crystal; symmetry; case; theory; result
Pt5NiCu6; Immm, no. 71; neutral Pt vacancy (V(Pt)) (site 3 of 3), 36 atoms/cell; DFT-LDA; average DOS within approximately ±0.4 eV of the Fermi level 1.192 states/eV per atom
Ca2Rh4InSb3; C222; Ge substituting for Sb (5-fold site), 1 in 9; r²SCAN; average DOS within approximately ±0.4 eV of the Fermi level 0.546 states/eV per atom
Ti4Ta3MoC6; P1, no. 1; -; r²SCAN; "average DOS within approximately ±0.4 eV of the Fermi level 0.371 states/eV per atom; E_mix (ref. Ti2Ta2C3 and Ti2Mo2C3, both C2/m) 1.359 meV atom⁻¹"
Y6SiS5; C2/m, no. 12; Se on the S site (Se(S)) (site 2 of 3), 20% Se substitution; HSE; average DOS within approximately ±0.4 eV of the Fermi level 0.321 states/eV per atom
Zr2AuC; P63/mmc; neutral Zr vacancy, 32-atom cell; GGA-PBEsol; average DOS within approximately ±0.4 eV of the Fermi level 0.672 states/eV per atom
Ru6CuRhAl16; C2/m, no. 12; -; vdW-DF-C09; average DOS within approximately ±0.4 eV of the Fermi level 0.257 states/eV per atom
Ta3B4; Immm, no. 71; Sn on the Ta site (Sn(Ta)) (7-fold site), 1-in-15 replacement; GGA-PBEsol; average DOS within approximately ±0.4 eV of the Fermi level 0.268 states/eV per atom
Sr3PtIn3Sn2; P-62m, no. 189; -; r²SCAN-L; average DOS within approximately ±0.4 eV of the Fermi level 0.447 states/eV per atom